First-principles data

Compound & Symmetry & Case & measured & Functional & Remark & Result \\
\hline
orthorhombic ScZr$_2$ & Cmcm & - & - & DFT (r2SCAN) & - & bulk elastic modulus 76 GPa \\
tetragonal NpCoC$_2$ & P4/nmm & - & - & DFT (r2SCAN) & - & volume 11.4 Å^3/atom \\
rhombohedral AlOF (aluminum fluoride oxide) & R3m & - & - & r²SCAN+rVV10 & - & modulus of elasticity in shear 29 GPa; Young's modulus E 77 GPa \\
monoclinic CsAlSi$_7$P$_2$ & P2$_1$/m & temperature: 300 & - & Boltzmann equation in r²SCAN & - & average lattice thermal conductivity at 300 K from the Boltzmann transport equation with r2SCAN 10.79 W/mK; κ$_{lat}$ along the lowest-conductivity axis (T = 300 K, r²SCAN) 1.47 W/mK; ratio of the largest to the smallest principal lattice thermal conductivity at 300 K calculated with r2SCAN 11.6; mode-averaged phonon linewidth normalized by frequency at 300 K with the r2SCAN meta-GGA 0.6 %; fractional contribution of intermode tunnelling to κ$_{ph}$ at T = 300 K from the phonon Boltzmann equation in r2SCAN 2.54 % \\
Be2GaC & P-3m1 & - & - & DFT (r2SCAN) & - & volume 9.8 Å^3/atom \\
tetragonal Ba$_3$Mg$_4$Cd$_2$As$_6$ & I4/mmm & carriers: both & - & hybrid DFT (HSE06) & - & m$_e$* (HSE06, lightest direction) 0.24 mₑ; HSE06 electron effective mass along the heaviest direction 14.9 mₑ; assured electron density-of-states effective mass (HSE06) 0.52 mₑ; electron Fermi-surface complexity factor calculated with the HSE06 hybrid functional 1.8; assured electron Fermi-surface complexity factor N$_v$*K* at the HSE06 level 1.8; min[E$_{CB2}$(k) − E$_{CB1}$(k)] for k near the CBM (HSE06) 0.10 eV \\
monoclinic Gd$_2$Bi$_2$Ti$_3$O$_{12}$ & Pc & - & - & r²SCAN+U & - & ΔH$_f$ -3.00 eV per atom \\
hexagonal YAlO$_3$ (yttrium monoaluminate) & P6$_3$cm & wavelength: 193, thickness: 2000, diameter: 50, bias: 3, gap: HSE06, bands: semilocal & - & HSE06, with r²SCAN's spin-orbit correction & - & theoretical photodiode E$_g$ 5.69 eV \\
cubic La$_2$Bi$_2$O$_7$ & Fd$\bar{3}$m & - & - & DFT (r2SCAN) & - & volume 15.8 Å^3/atom \\
orthorhombic Ta$_2$W$_3$Si$_{10}$ & Cccm & - & - & DFT (r2SCAN) & - & magnetization M 0.00 μB per atom \\
ScCoB2 & Cmcm & - & - & phonons alone in PBEsol, at 300 K & - & electron mean free path at 300 K 6.6 nm \\
monoclinic CaNd$_5$P$_2$S$_4$ & C2/m & - & - & DFT (r2SCAN) & - & bulk elastic modulus 82 GPa \\
zinc-blende gallium monoarsenide & F$\bar{4}$3m & temperature: 300 & thermal conductivity 0.46 W/(cm K) (high resistivity) & DFT (r2SCAN) & - & c-axis κ$_{lat}$ at 300 K from first-principles Boltzmann transport (r²SCAN) 44.26 W/mK \\
K2Sn2O3 & I213 & wavelength: 580, thickness: 600, diameter: 10, bias: 0.5, gap: HSE06, bands: semilocal & - & a photodiode's simulation (drift-diffusion, with HSE06's gap and AMSET on r²SCAN's bands) & - & bandwidth (BW) as a photodiode 22.36 GHz; QE at 580 nm 91 %; bandwidth-efficiency product 20.37 GHz; saturation photocurrent density 3755.1 A/cm² \\
Mn4FeTe5 & R-3m & - & - & DFT (r2SCAN) & - & mass per unit volume 6.28 g/cm³; E$_{hull}$ (compound itself excluded from the hull) 100 meV atom⁻¹; atomization energy per atom 3.31 eV per atom \\
orthorhombic CaMg$_2$WN$_4$ & Pmn2$_1$ & - & - & DFT (r2SCAN) & - & static dielectric constant ε$_0$ 9.4 \\
Ta3As2Se & P-62m & - & - & r²SCAN+rVV10 & - & bulk elastic modulus 185 GPa \\
CuCdO2 & P4/mmm & carriers: holes & - & hybrid DFT (HSE06) & without spin-orbit coupling & smallest principal hole effective mass (HSE06) 0.50 mₑ; HSE06 density-of-states hole mass m$_{dh}$ 5.35 mₑ; assured hole density-of-states effective mass (HSE06) 5.34 mₑ; N$_v$*K* for holes (HSE06) 19.4; assured p-type complexity factor at the HSE06 level 19.4; minimum same-k energy spacing between the topmost valence band and the next near the valence band maximum in HSE06 0.10 eV \\
rhombohedral ordered Hf$_{0.5}$Ti$_{1.5}$NbMo & R3m & - & - & DFT (r2SCAN) & - & theoretical VBM–CBM gap 0.00 eV \\
hexagonal Sb$_2$Te & P$\bar{3}$m1 & - & - & r²SCAN+rVV10 & - & ΔH$_f$ -0.07 eV per atom \\
TlLa2VMo2O12 & C2/c & - & - & r²SCAN, from the elastic constants & - & longitudinal elastic wave velocity of the polycrystalline aggregate 4.67 km s⁻¹; polycrystalline transverse sound velocity 2.31 km s⁻¹; Debye temperature (T$_D$) derived from the elastic tensor 312 K \\
(10$\bar{1}$4) rhombohedral (As$_2$)(S$_6$)$_2$(As$_4$O$_6$)$_2$ surface & R$\bar{3}$m & - & - & r²SCAN+rVV10 & - & γ$_{surf}$ 0.08 J/m^2 \\
monoclinic copper monoxide & C2/c & - & thermal conductivity 13.5 W/(m K) (298 K) & Boltzmann equation in r²SCAN+U & without scattering by spins & lattice thermal conductivity anisotropy κ$_{max}$/κ$_{min}$ at 300 K (r2SCAN+U, BTE) 2.17; smallest principal value of the lattice thermal conductivity tensor at 300 K from the Boltzmann transport equation with r²SCAN+U 31.72 W/mK; mean phonon thermal conductivity κ$_{ph}$ at 300 K calculated using r2SCAN with a Hubbard U correction 48.4 W/mK \\
orthorhombic ordered BeTe$_{0.8}$Se$_{0.2}$ & Imm2 & temperature: 300 & - & Boltzmann equation in r²SCAN+rVV10 & - & r²SCAN+rVV10 κ$_l$,avg at T = 300 K 40.4 W/mK; κ$_{lat}$ along the lowest-conductivity axis (T = 300 K, BTE, r²SCAN) 32.81 W/mK; anisotropy factor κ$_{lat}$(max)/κ$_{lat}$(min) at T = 300 K from the BTE with the r2SCAN meta-GGA 1.54; average relative linewidth ⟨Γ/ω⟩ at 300 K from the r2SCAN phonon Boltzmann equation 0.27 %; fractional contribution of intermode tunnelling to κ$_{ph}$ at T = 300 K from the phonon Boltzmann equation in r2SCAN 0.50 % \\